First-principles data

amorphous In-Ga oxide (In:Ga = 1:5), O atom (bonded to 3 Ga at 1.82 to 1.99 Å), defect-free, quenched sample 6 by HSE06 on r2SCAN geometries (remark: such values missed their lab check; a learned potential made the glass) => ¹⁷O quadrupole coupling constant (C_Q) 5.59 MHz
a-GaZnO (Ga:Zn = 5:1), O atom (bonded to 2 Ga and 1 Zn at 1.84 to 1.93 Å), defect-free, quenched sample 4 by HSE06 on r2SCAN geometries (remark: such values missed their lab check; a learned potential made the glass) => ¹⁷O quadrupole coupling constant (C_Q) 5.35 MHz
amorphous In-Ga-Zn oxide (In:Ga:Zn = 3:2:1), O atom (bonded to 1 In, 1 Ga and 1 Zn at 1.79 to 2.06 Å), defect-free, quenched sample 7 by DFT-r2SCAN (remark: such values missed their lab check; a learned potential made the glass) => ¹⁷O quadrupole coupling constant (C_Q) 5.00 MHz, asymmetry η_Q of the quadrupole coupling tensor 0.76
a-InGaZnO (In:Ga:Zn = 1:1:4), O atom (bonded to 1 Ga and 3 Zn at 1.88 to 2.40 Å), defect-free, quenched sample 5 by HSE06 on r2SCAN geometries (remark: such values missed their lab check; a learned potential made the glass) => ¹⁷O quadrupole coupling constant (C_Q) 3.88 MHz
a-InGaZnO (In:Ga:Zn = 5:1:3), O atom (bonded to 2 In and 1 Ga; 3.40 Å from the defect) at an O vacancy (charge 0; the missing O was bonded to 4 In; nearest metals In at 1.8 Å, In at 1.9 Å, In at 1.9 Å, In at 3.6 Å and In at 3.7 Å) by HSE06 on r2SCAN geometries (remark: such values missed their lab check; a learned potential made the glass) => ¹⁷O quadrupole coupling constant (C_Q) 4.81 MHz
a-InZnO (In:Zn = 5:1), O atom (bonded to 3 In; 2.41 Å from the defect) at interstitial H (charge -1; as a hydroxyl; nearest metals In at 2.6 Å, In at 3.0 Å, In at 3.0 Å, In at 3.3 Å and In at 3.3 Å) by LAK on r2SCAN geometries (remark: such values missed their lab check; a learned potential made the glass; the structure isn't a minimum in HSE06; it may ionize in a larger cell; metals trap two of the electrons, and in HSE06 such forms are almost never as stable as charge +1; includes a lasting rearrangement of the glass) => ¹⁷O quadrupole coupling constant (C_Q) 3.42 MHz
amorphous InGaZnO4 of low density (5.53 g/cm³), O atom (bonded to 2 Ga; 3.35 Å from the defect) at an O vacancy with one H 4.3 Å away (charge +1; as H on metal; the missing O was bonded to 3 Ga and 1 Zn; the metals nearest to the vacant site are Ga at 2.1 Å, Zn at 2.2 Å, Ga at 2.4 Å, Ga at 2.5 Å and Ga at 3.1 Å) by DFT-r2SCAN (remark: such values missed their lab check; a learned potential made the glass; the structure isn't a minimum in HSE06) => ¹⁷O quadrupole coupling constant (C_Q) 5.08 MHz, asymmetry η_Q of the quadrupole coupling tensor 0.86
a-InGaZnO (In:Ga:Zn = 2:1:2), O atom (bonded to 1 In and 3 Zn; 3.85 Å from the defect) at interstitial H (charge +1; as a hydroxyl; nearest metals Zn at 2.3 Å, Ga at 2.5 Å, Zn at 2.5 Å, In at 2.7 Å and Ga at 2.9 Å) by DFT-r2SCAN (remark: such values missed their lab check; a learned potential made the glass) => ¹⁷O quadrupole coupling constant (C_Q) 1.97 MHz, asymmetry η_Q of the quadrupole coupling tensor 0.45